## tetragonal diiron arsenide (P4/nmm), (100) surface plane, 7.3 Å film
DFT (PBE) results
mean distance to the closest neighbouring atom: 2.450 Å
film thickness (nucleus to nucleus): 6.311 Å
closest atom–atom distance: 2.400 Å

## MgHfN2 (I-42d), (110) surface, 5.1 Å film
PET-OMAD-S (machine-learned potential) results
surface formation energy: 1.81 J/m²

## AlI3O9 (P6_3)
SevenNet-l3i5 (machine-learned potential) results
V/N: 14.8 Å³/atom

## A15 tungsten, (001) surface plane, 5.7 Å film
DFT (PBEsol) results
work function Φ: 4.24 eV
experiment: W (Im-3m): work function = 4.6 eV ((001) face, contact potential difference)